DFT results

Ag₆Si₂O₇ [P2₁, no. 4] by DFT (r2SCAN) → energy above hull 20 meV/atom, cohesive energy 4.38 eV/atom, density 6.53 g/cm³ [measured: Ag6Si2O7 (monoclinic, P2/c): density 6.58 g/cm³ (single crystal)]
K₂CoBr₂F₂ [C2/m, no. 12] by r2SCAN+U → mean Bader basin volume (K) 20.4 Å³, mean Bader basin volume (Co) 11.2 Å³, mean Bader basin volume (Br) 38.0 Å³, mean Bader basin volume (F) 15.6 Å³
intermetallic Sc₅Mg₂Pt₂Ag [P4/mbm, no. 127] by DFT (r2SCAN) → theoretical band gap 0.00 eV
intermetallic Nb₂Fe₃Ru [P6₃/mmc, no. 194] by DFT (r2SCAN) → elastic constant (C11) 277 GPa, elastic constant (C12) 153 GPa, elastic constant (C13) 123 GPa, elastic constant (C33) 341 GPa, elastic constant (C44) 62.6 GPa